Simulation summary

Formula, Space group, Case, Theory, Remark, Result
CrWN2, R3m, "(11-20) surface, 7.1 Å film", vdW-DF-cx, not the ground state, "near-Fermi-level density of states (DOS, window half-width ≈ 0.2 eV) 0.625 states/eV per atom; DOS spin polarization near EF 16.06 %; highest spin moment of any atom 3.435 μ_B"
Sc₃Ir₂Cu, P4/mmm, "(110) face, thickness t = 8.9 Å", DFT (LDA), -, "near-Fermi-level density of states (DOS, window half-width ≈ 0.2 eV) 0.667 states/eV per atom"
WNiAl, Cmmm, "(100) face, thickness t = 8.1 Å", BLYP, -, "near-Fermi-level density of states (DOS, window half-width ≈ 0.2 eV) 0.878 states/eV per atom"
TiWSi, Pnma, "(100) surface, 10.0 Å film", r2SCAN+SOC, -, "near-Fermi-level density of states (DOS, window half-width ≈ 0.2 eV) 0.662 states/eV per atom"
ZrBi, P4/nmm, "(001) face, thickness t = 12.5 Å", DFT-r2SCAN, -, "near-Fermi-level density of states (DOS, window half-width ≈ 0.2 eV) 0.574 states/eV per atom"
CaRuCuSi₂, -, "(100)-oriented slab, ~8 Å thick, outermost Ca replaced by La", DFT-PBEsol, doubtful, "near-Fermi-level density of states (DOS, window half-width ≈ 0.2 eV) 0.538 states/eV per atom"
YRuSn₃, I4mm, -, DFT-HSE06, -, "near-Fermi-level density of states (DOS, window half-width ≈ 0.2 eV) 0.315 states/eV per atom"
Mg₅Zn₄Al₄, I4/m, "(101) face, thickness t = 11.3 Å", DFT-PBEsol, -, "near-Fermi-level density of states (DOS, window half-width ≈ 0.2 eV) 0.355 states/eV per atom"
Hf₆InN, R-3, "(11-20) face, thickness t = 12.6 Å", HISS, -, "near-Fermi-level density of states (DOS, window half-width ≈ 0.2 eV) 0.585 states/eV per atom"
InGaTe, P3m1, "(11-20) surface, 8.3 Å film", DFT (LDA), -, "near-Fermi-level density of states (DOS, window half-width ≈ 0.2 eV) 0.225 states/eV per atom"
AuSb₂S₂, P2₁/m, "two-dimensional crystal, 2 ML", HISS, "doubtful: the k-mesh, or the interpolation on it, may be too coarse", "near-Fermi-level density of states (DOS, window half-width ≈ 0.2 eV) 0.152 states/eV per atom"
Ni₄Au₂Si₇, -, "(001)-oriented slab, thickness: approx. 8 Å", DFT (LDA), -, "near-Fermi-level density of states (DOS, window half-width ≈ 0.2 eV) 0.465 states/eV per atom"